Computed values

r2SCAN+rVV10 gives Bi0.53Ti0.3Si0.17O1.74 glass (remark: a learned potential made the glass) a density of 6.527 g/cc, a Young modulus of 65.416 GPa, an average cation coordination of 5.233, a mean bond distance of 2.112 Å and a ΔE_form of -2.301 eV per atom.